| crystal | symmetry | case | theory | remark | result |
|---|---|---|---|---|---|
| zinc-blende AlAs | F-43m | Gd on Al's site, in the growth that favours it most, with chemical potentials relative to the elements of -2.36 eV for Gd and 0 eV for Al | r2SCAN with HSE06 band edges | the guest's 4f shell is frozen; not checked against measurements | formation energy at the VBM for charge state 0 2.19 eV; defect formation enthalpy with the Fermi energy at midgap 2.19 eV |
| H-capped Si(111) (one H per first-layer Si) functionalized with 5.2 Br per nm² by displacement of H | - | recoil ejection of SiBr from the surface, individual trajectory after a 16.42 eV surface-normal kick toward the vacuum on SiBr as a whole, linked to the slab by 3 Si–Si bonds, its Si located 2.23 Å below the uppermost atom, 1.15 nm² cell at 0 K | r2SCAN molecular dynamics | - | magnetic moment summed over the atomic spheres of the SiBr at 82.49 fs 0.09 μ_B; magnetic moment summed over the atomic spheres of the SiBr at 95.69 fs 0.02 μ_B |
| InGaZnO4 | P2/m | (N_O + Li_Zn) complex, Ga and Zn ordered in rows, charge +1, spin 1/2, on the O site with 2 Ga and 2 Zn at a mean 2.03 Å, about C1 symmetry, nucleus: In with 6 O at 2.09 to 2.28 Å, 3.02 Å from the atom with the most spin | r2SCAN on HSE06 geometries | this charge is never the stable one; the isotropic part lacks core polarization | ¹¹⁵In isotropic hyperfine constant -40.0 MHz; ¹¹⁵In anisotropic HF coupling A_aniso (A∥ = A_iso + 2A_aniso) 0.75 MHz |
| monoclinic HfO2 | P21/c | Y on Hf's site next to interstitial H, charge 0, C1 symmetry, atom: the defect's H, with 1 O, 1 Hf and 1 Y as neighbours | r²SCAN | - | on-site force constant along the stiffest axis (all other atoms fixed) 43.4 eV/Å²; on-site force constant along the intermediate principal axis (all other atoms fixed) 2.80 eV/Å²; minimum principal value of the onsite force-constant tensor Φii (all other atoms clamped) 2.01 eV/Å²; ΔZPE (H − D, harmonic approximation) 89 meV |
| three-coordinate Ge site (all three neighbors Si) close to the interface in SiO2-covered unstrained Si0.75Ge0.25(001) | - | distance from interface 2 into the Si0.75Ge0.25: 0.6 Å | HSE06 | one site in one model; this method failed its lab check on Si and SiC | Et − Ev (0/-1), Si0.75Ge0.25 0.32 eV |
| BN | F-43m | (V_B + O_N) complex, defect charge -2, point group C3v | RPBE at r2SCAN's lattice | - | average distance between the defect O atom and 3 neighboring B atoms 1.523 angstrom |
| gas-phase ligand exchange via proton transfer TiCl4 + (CH3)2NNH2 → Ti(CH3N(CH3)NH)Cl3 + HCl | - | - | r2SCAN-D4//ωB97X-D3(BJ) | the same calculation in ωB97M-V missed its lab check on transition metals' reaction enthalpies | ΔHr(T = 298 K) -3.1 kJ/mol |
| tetragonal P42/nmc ZrO2 with Si substituting 6.25% of the cations | - | in-plane lattice fixed to the polar phase's (001) plane at 0% biaxial strain, most stable orientation of this phase, one Zr30Si2O64 special quasirandom structure | PBEsol | the same calculation in r2SCAN+rVV10 missed its lab check; the tetragonal cell is distorted, and is tetragonal only on average | direction-averaged clamped-strain static permittivity 38.8; static permittivity normal to the film at fixed strain, with its fourfold axis in the film's plane 45.1; ε_min^S (static, smallest principal value) 20.4; intermediate principal component of the static permittivity tensor (clamped) 35.0; largest eigenvalue of the static dielectric tensor at fixed strain 61.0 |
| surface reaction RuHOF3(ads) + H(ads) → RuOF3(ads) + H2(ads) on Ru(0001) | - | - | rev-vdW-DF2 | further bonds break past the saddle | d(Ru–H) at the transition state for the bond being cleaved 2.98 angstrom; d(H–H) at the saddle point for the bond being formed 1.15 angstrom; transition-state imaginary-mode wavenumber with immobile slab atoms, sign dropped 750 cm^-1; Q_ads^TS (Bader, net) -1.52 e; zero-point energy contribution to the forward activation barrier -0.08 eV |
| γ1-Cu9Al4 | - | - | rev-vdW-DF2 | - | mean atomic volume 12.6 Å3/atom |
| amorphous Al2O3 on amorphous In3GaZn2O8 | - | O vacancy with added 2 H (charge +4; 2.0 Å into the amorphous In3GaZn2O8 from the interface; nearest its centre are H at 1.1 Å, O at 1.1 Å and H at 1.3 Å) in a stack | PBEsol on HSE06 geometries | atoms' shifts narrowly missed their lab check; one small model of the interface; includes a wider rearrangement of the stack; the passivant doesn't stay bonded at the defect | change in initial-state Zn 2p binding energy caused by the defect at one atom 3.5 Å from its centre 0.76 eV; change in initial-state Al 2p binding energy caused by the defect at one atom 3.7 Å from its centre 0.71 eV; change in initial-state O 1s binding energy caused by the defect at one atom 3.8 Å from its centre 1.09 eV; change in initial-state In 3d binding energy caused by the defect at one atom 3.8 Å from its centre 1.29 eV; change in initial-state O 1s binding energy caused by the defect at one atom 4.0 Å from its centre 0.76 eV; change in initial-state Zn 2p binding energy caused by the defect at one atom 4.0 Å from its centre 0.56 eV |
| asymmetric 48.9° grain boundary (1 -4 0)/(-10 -2 7) (Σ51) in L12 Zr3Al | - | - | r2SCAN + Landauer transport | this method missed its lab check on pure metals' clean boundaries; may depend on the cell's size | RA 3.05 fΩ m²; mean reflection coefficient for electrons arriving from the (1 -4 0) grain 61.6 %; mean reflection coefficient for electrons arriving from the (-10 -2 7) grain 60.6 %; Landauer conductance per unit cross-sectional area 0.2004 ×10¹⁵ S/m² |
| dissociation of adsorbed SiIN(CH3)2 into SiN(CH3)2* and I* on Si-terminated t-MoSi2(112) (tetragonal) | - | - | optB88-vdW//rev-vdW-DF2 | not checked against measurements | reaction energy at infinite separation of the adsorbed species -0.09 eV |
| transition state of the gas-phase reaction Si(OCH3)3(CH2CH2CH3) + cyclo[NHSiH2NHSiH2] → Si(OCH3)2(CH2CH2CH3)(cyclo[NSiH2NHSiH2]) + CH3OH | - | singlet path; second reactant: a molecular model of a silazane ring of two Si; surface modeled: silicon nitride | ωB97X-D3(BJ) | - | d(H–O) of the forming bond 1.25 angstrom; Mayer bond order between the bond-forming H and O atoms 0.42 |
| the gas-phase dissociative electron attachment e⁻ + SiF3(OSiH3) → SiF3 + SiH3O⁻ | - | - | ωB97M-V//ωB97X-D3(BJ) | not checked against measurements | thermodynamic threshold (T = 0 K) 3.02 eV |
| the gas-phase reaction HfI4 + Si(OH)(OSiH3)3 → Hf(OH)I3 + SiI(OSiH3)3 | - | second reactant: a molecular model of a lone silanol; surface modeled: silica | PW6B95-D3(BJ)//ωB97X-D3(BJ) | not checked against measurements | ΔHr(T = 298 K) 31.9 kJ/mol |
| beta-Si3N4 | P6_3/m | (O_N + C_N) complex, charge 0, Cs symmetry, local vibrational mode: the only one, mainly a stretch of Si-C | HSE06 at r2SCAN's lattice | - | harmonic wavenumber ν̃ 1196 cm^-1 |
| gaseous InMe2(acac) | - | acac: acetylacetonato | PBE0-D3(BJ) | - | molecular dipole 1.62 D; orbital energy of the HOMO -6.58 eV; theoretical H-L gap 5.30 eV; zero-point correction 481.4 kJ/mol; entropy at 298 K and standard pressure 510 J/(mol K); harmonic wavenumber of the strongest infrared band 1660 cm^-1 |
| dissociative attachment process e + LaCl2 → Cl⁻ + LaCl in the gas phase | - | - | PBE0-D3(BJ)//ωB97X-D3(BJ) | not checked against measurements; a ground state's spin is unsure | thermodynamic threshold (T = 0 K) 1.68 eV |
| gas-phase EI fragmentation pathway SiF(OH) + e⁻ → Si(OH) + F⁺ + 2e⁻ | - | - | r2SCAN-D4//ωB97X-D3(BJ) | not checked against measurements | thermodynamic threshold (T = 0 K) 23.95 eV |
| a shorted capacitor of tetragonal (P4mm) PbZr0.5Ti0.5O3 (001) between NbO2-ended SrNbO3(001) electrodes | - | 17 cation planes thick, ending in PbO, ordered alloy, cubic perovskite SrNbO3 strained to fit the film, abrupt single-domain model, planes counted from the interface that the polarization points away from | r2SCAN+rVV10 | not checked against measurements | DOS at the Fermi level in cation layer 13 0.080 per eV per cation; DOS at the Fermi level in cation layer 14 0.73 per eV per cation; DOS at the Fermi level in cation layer 15 0.25 per eV per cation; DOS at the Fermi level in cation layer 16 1.2 per eV per cation; DOS at the Fermi level in cation layer 17 0.40 per eV per cation |
| process MnBr(g) + e⁻ → Mn⁺(g) + Br(g) + 2e⁻ | - | - | B2GP-PLYP-D3(BJ)//ωB97X-D3(BJ) | not checked against measurements; includes a large, rough spin-orbit shift | thermodynamic threshold (T = 0 K) 10.21 eV |
| coherently strained Ni film on bare TaC(100) | - | - | rev-vdW-DF2 | the same calculation in r2SCAN+rVV10 missed its lab check on wetting; the program warned about an electronic state | per-atom atomization energy of the first adsorbed monolayer, to free atoms and the bare substrate 4.25 eV |
| Ge–O bond-breaking reaction with two HF in aqueous etching of GeO2, modeled by the Ge(OH)3-OGe(OH)3 cluster | - | reactants plus 3 explicit H2O, preformed etchant complex conc. 1 M, associative mechanism | ωB97M-V/SMD//B3LYP-D4 | this method missed its lab check | Eel(reactant complex) − Eel(separated reactants) -62.8 kJ/mol; Eel(TS1) − Eel(separated reactants) for Ge–F bond formation with 2 H transfers -39.6 kJ/mol; electronic energy of intermediate 1 (adduct) referenced to the infinitely separated reactants -64.5 kJ/mol; ΔE_elec of the H-transfer transition state TS2 vs. separated reactants -58.0 kJ/mol; E_elec rel. to isolated reactants (2nd intermediate, adduct) -62.8 kJ/mol; electronic energy of TS3 (Ge-O bond cleavage) relative to the separated reactants -52.9 kJ/mol |
| W(110) + 14.2 F/nm² (adsorbed on the bare surface) | - | removal of one surface atom as WF6(g), simulation cell with a 0.85 nm² cross-section parallel to the surface | rev-vdW-DF2//r2SCAN+rVV10 | not checked against measurements; an upper bound | minimum removal energy over the sites sampled, any ligands coming from the surface 5.30 eV |
| SiHBr3 adsorbed on Si/Ti-terminated C54-TiSi2(131) (axes a < b < c) | - | - | RPBE//rev-vdW-DF2 | the same calculation in rev-vdW-DF2 missed its lab check; some starts fell apart, so it may be short-lived | E_ads (negative if bound) -0.17 eV; formation energy E_f with respect to gaseous HBr, SiH4 and H2 -2.23 eV |
| WSi2 | I4/mmm | off-center O on Si's site | r2SCAN + defect scattering theory | not checked against measurements; only the initial slope, as a whole at.% may add far less; may not be converged with the cell's size | Δρ0,avg/c in the dilute limit 71.7 μΩ cm per at.%; dilute-limit defect resistivity per at.% for current along a 68.8 μΩ cm per at.%; out-of-plane (c-axis) residual resistivity per at.%, dilute limit 77.6 μΩ cm per at.% |
| the reactant complex of the gas-phase reaction Si(CH3)2(N(CH3)2)2 + Si(OH)(NH2)3 → Si(CH3)2(N(CH3)2)(OSi(NH2)3) + HN(CH3)2 | - | singlet; second reactant: a molecular model of a silanol on nitride; surface modeled: silicon nitride | ωB97M-V//ωB97X-D3(BJ) | not checked against measurements | enthalpy minus the summed enthalpies of the isolated reactants, all at 298 K -35.6 kJ/mol |
| gas-phase dissociation SiCl2(SMe) → SiCl2 + SMe | - | - | B2GP-PLYP-D3(BJ)//ωB97X-D3(BJ) | not checked against measurements | ΔE_diss(0 K) 1.95 eV |
| aniline adsorbed on bare bixbyite Y2O3(111) | - | molecularly adsorbed at 0.52 per nm² | r2SCAN+rVV10 | - | adsorption-induced deformation energy of the surface 0.10 eV; E_def(adsorbate) 0.04 eV; E_int between the deformed adsorbate and surface -1.94 eV; nonlocal dispersion contribution to the adsorption energy -0.47 eV |
| bare Rh(111) slab | - | MoCl5 adsorbed, cell footprint 0.99 nm² | transition-state theory on optB88-vdW//r2SCAN+rVV10 | not checked against measurements; its electronic state is in doubt; r2SCAN+rVV10's magnetism here may be an artefact | kB T² d ln k_des/dT for molecular desorption at 250 °C 4.13 eV; 150 °C rate constant for desorption as the intact molecule, as log10(k/s⁻¹) -30.9; 250 °C rate constant for desorption as the intact molecule, as log10(k/s⁻¹) -21.5; 350 °C rate constant for desorption as the intact molecule, as log10(k/s⁻¹) -15.2; 450 °C rate constant for desorption as the intact molecule, as log10(k/s⁻¹) -10.6 |
| an isolated pair of neutral F and Ba atoms | - | lowest electronic state found, spin-unrestricted | scalar-relativistic r2SCAN | - | total spin squared ⟨S²⟩ at an interatomic distance of 1.8 Å 0.75 |